lonsdaleite-type Sn, -3% biaxial (11-20) strain at constant perpendicular cell length by GFN1-xTB (tight binding) (remark: without LO-TO splitting) -> top zone-centre optical mode 240 cm⁻¹ [measured: unstrained Sn (β-Sn, I41/amd): highest zone-centre phonon 132.5 cm⁻¹ (Γ5 mode, neutron scattering)]
WVS3Se in P3m1 by rVV10 -> density ρ 5.984 g/cm3, ⟨d_NN⟩ 2.433 Å, unit-cell parameter a 3.249 Å, c lattice constant 24.88 Å, V-site bond length averaged over the 6 nearest neighbours 2.416 Å
AlCoCu2 in Immm, +1.5% biaxial (001) strain at constant perpendicular cell length by GGA-PBEsol -> ⟨d_NN⟩ 2.470 Å, distance from copper to the closest atom in its first coordination shell 2.470 Å, maximum first-shell bond length around copper 2.914 Å
L10 CuNi in P4/mmm by DFT-LDA -> unit-cell parameter a 2.439 Å, c lattice constant 3.507 Å, density ρ 9.725 g/cm3, ⟨d_NN⟩ 2.439 Å, distance from nickel to the closest atom in its first coordination shell 2.439 Å, maximum first-shell bond length around nickel 2.460 Å